crystal  system  functional  remark  Bader charge of the reacting O atom at the transition state [e]  Bader charge of the reacting Cl atom at the transition state [e]
amorphous HfO2 with 6.7 OH/nm²  reaction HfCl4 → HfCl3* + Cl* at a full inhibitor layer of methanethiol (bound by MeSH + OH* → CH3S* + H2O; 3.3 per nm²), less one molecule per cell,, simulation cell cross-section 1.19 nm²  r²SCAN+rVV10  one patch of a glass that a learned potential made  -1.41  -0.74